DFT results

LDA run on intermetallic FeNi (Pm-3m, #221) (remark: doubtful: it includes the strain energy of another functional's geometry) finished: mixing energy relative to Fe and Ni in the Im-3m structure = 80.22 meV atom⁻¹